Computed values

[SOGGA] SnSi8C (P1), neutral silicon monovacancy (site 8 of 8), supercell size: 30 atoms, reference: pure elements (remark: doubtful: it includes the strain energy of another functional's geometry): formation enthalpy = 3.45 eV
[r²SCAN] AlTi2C (R3m), neutral aluminum monovacancy, supercell size: 64 atoms, reference: pure elements: formation enthalpy = 2.81 eV
[GGA-PBEsol] NiKCsC4N4 (C2/c), neutral potassium monovacancy, supercell size: 44 atoms, reference: pure elements: formation enthalpy = 4.56 eV
[HSE] Al3CrHf3Ge2 (P31m), neutral hafnium monovacancy, supercell size: 27 atoms, reference: pure elements (remark: doubtful: it includes the strain energy of another functional's geometry): formation enthalpy = 0.69 eV
[DFT-LDA] MoMg3O6 (R3), neutral molybdenum monovacancy, supercell size: 70 atoms, reference: pure elements (remark: doubtful: it includes the strain energy of another functional's geometry): formation enthalpy = 17.40 eV
[r²SCAN+rVV10+SOC] Sr8In2P (P-1), neutral Sr vacancy (7-fold site), 33-atom cell, from the pure elements (remark: doubtful: it includes the strain energy of another functional's geometry): formation enthalpy = 1.72 eV
[rev-vdW-DF2] Al5Cu2 (R-3m), neutral aluminum-on-copper antisite defect, 49-atom cell, Al-rich growth conditions (remark: doubtful: it includes the strain energy of another functional's geometry): formation enthalpy = 0.11 eV
[r²SCAN] ZrSiC2 (P3m1), neutral silicon monovacancy, supercell size: 36 atoms, reference: pure elements: formation enthalpy = 6.44 eV
[DFT-LDA] Al2CoRu (Pmm2), neutral ruthenium-on-cobalt antisite defect (next to 8 Al, 4 Co and 2 Ru), supercell size: 24 atoms, reference: pure elements (remark: doubtful: it includes the strain energy of another functional's geometry): formation enthalpy = -0.01 eV
[PET-OMat-S (machine-learned potential)] AlCoTi (I4mm), neutral cobalt monovacancy, supercell size: 27 atoms, reference: pure elements: formation enthalpy = 1.30 eV
[r²SCAN+D3(BJ)-ATM] Al3B5N5P3 (Cm), neutral boron monovacancy (site 1 of 5), supercell size: 32 atoms, reference: pure elements (remark: doubtful: the cell, or its vacuum, may be too small for this result): formation enthalpy = 3.97 eV
[HSE] Cr3As (Pm-3n), neutral H interstitial, 32-atom cell, from the pure elements (remark: doubtful: it includes the strain energy of another functional's geometry): formation enthalpy = 0.87 eV
[DFT-LDA] CuV12Ge3 (Pmmm), neutral vanadium monovacancy (site 3 of 5), supercell size: 32 atoms, reference: pure elements (remark: doubtful: it includes the strain energy of another functional's geometry): formation enthalpy = 2.39 eV
[GGA-PBEsol] HfZr2MoC4 (R3m), neutral Hf-on-Zr antisite (site 1 of 2), 32-atom cell, from the pure elements (remark: doubtful: the cell's symmetry or starting geometry may have kept it from a lower structure): formation enthalpy = -0.18 eV
[GGA-PBEsol] Hf3Sc2YN6 (C2/m), neutral hafnium-on-scandium antisite defect, supercell size: 36 atoms, reference: pure elements: formation enthalpy = 0.55 eV
[r²SCAN+SOC] Al3Ag4 (R3m), neutral silver self-interstitial, 28-atom cell, Al-rich growth conditions (remark: doubtful: it includes the strain energy of another functional's geometry): formation enthalpy = 3.77 eV
[MACE-MPA-0 (machine-learned potential)] ScCu5 (F-43m), neutral Sc vacancy, 48-atom cell, Cu-rich: formation enthalpy = 1.94 eV
[DFT-LDA] Ga2In4PAs5 (Pmm2), neutral arsenic monovacancy (site 5 of 5), supercell size: 24 atoms, reference: pure elements (remark: doubtful: it includes the strain energy of another functional's geometry): formation enthalpy = 2.52 eV
[PET-OMat-S (machine-learned potential)] AlGa2BAs4 (P-42m), neutral arsenic monovacancy, supercell size: 64 atoms, reference: pure elements: formation enthalpy = 2.32 eV
[DFT-LDA] In3Mg5Sr2 (P-4m2), neutral indium-on-magnesium antisite defect (site 4 of 4), supercell size: 30 atoms, reference: pure elements (remark: doubtful: it includes the strain energy of another functional's geometry): formation enthalpy = -0.77 eV
[HSE] AlIn3P2As2 (P3m1), neutral arsenic monovacancy (next to 4 In), supercell size: 32 atoms, reference: pure elements (remark: doubtful: it includes the strain energy of another functional's geometry): formation enthalpy = 2.53 eV
[MACE-MPA-0 (machine-learned potential)] Hf2CSi (P63/mmc), neutral Hf vacancy, 32-atom cell, from the pure elements: formation enthalpy = 4.59 eV
[GGA-PBEsol] PdMg3 (P6_3cm), neutral palladium monovacancy, 24-atom cell, Mg-rich growth conditions: formation enthalpy = 0.64 eV
[r²SCAN] Sc3In2AlN6 (P2/m), neutral N vacancy (next to 2 In and 4 Sc), 24-atom cell, from the pure elements: formation enthalpy = 2.93 eV
[SevenNet-l3i5 (machine-learned potential)] AlGa6N7 (Cm), neutral nitrogen monovacancy (site 3 of 7), supercell size: 28 atoms, reference: pure elements: formation enthalpy = 4.88 eV
[GGA-PBEsol] Ga2Zn3Se6 (R3), neutral zinc monovacancy, supercell size: 44 atoms, reference: pure elements: formation enthalpy = 2.52 eV
[PET-OMat-S (machine-learned potential)] RuZr4 (I4/m), neutral ruthenium-on-zirconium antisite defect, 25-atom cell, Ru-rich growth conditions: formation enthalpy = -0.01 eV
[r²SCAN] Al3Fe8Sc (P3m1), neutral scandium-on-aluminum antisite defect (next to 3 Al, 12 Fe and 1 Sc), supercell size: 36 atoms, reference: pure elements: formation enthalpy = -0.44 eV
[GAM] NiCo3Ru2 (Pm), neutral boron interstitial, supercell size: 36 atoms, reference: pure elements (remark: doubtful: it includes the strain energy of another functional's geometry): formation enthalpy = 1.08 eV
[r²SCAN+SOC] ScSrSb (I4/mmm), neutral antimony-on-scandium antisite defect, supercell size: 30 atoms, reference: pure elements (remark: doubtful: it includes the strain energy of another functional's geometry): formation enthalpy = -0.39 eV
[r²SCAN+rVV10] SnW2NbS8 (P3m1), neutral sulfur monovacancy (site 4 of 8), supercell size: 36 atoms, reference: pure elements: formation enthalpy = 2.63 eV
[r²SCAN] GaRhMg2 (P6_3/mmc), neutral rhodium-on-magnesium antisite defect, supercell size: 32 atoms, reference: pure elements: formation enthalpy = -0.50 eV